DFT results

1. triclinic CaMg$_3$As$_2$N$_6$ (P1, triclinic): PBEsol total (electronic + ionic) dielectric constant 9.9
2. rhombohedral Ag$_2$TlBiCl$_6$ (R3, rhombohedral), +3% biaxial strain in the (0001) plane: PBEsol total (electronic + ionic) dielectric constant 15.2
3. monoclinic KBrF$_2$ (C2/m, monoclinic): r²SCAN total (electronic + ionic) dielectric constant 5.2
4. triclinic AgAlSiTeSe$_3$ (P1, triclinic): r²SCAN total (electronic + ionic) dielectric constant 9.0
5. Y2SeH4 (R-3m), on the lattice of Y2SH4: r2SCAN+D3(BJ) total (electronic + ionic) dielectric constant 14.9
6. tetragonal Sr$_4$BaS$_5$ (I4/mmm, tetragonal), on the lattice of Sr4PbS5: r²SCAN total (electronic + ionic) dielectric constant 10.5
7. MgBeSi2As4 (I-4): PBEsol (remark: doubtful) total (electronic + ionic) dielectric constant 12.7
8. monoclinic InAl$_4$Sb$_2$P$_3$ (Cm, monoclinic): PBEsol (remark: doubtful) total (electronic + ionic) dielectric constant 12.8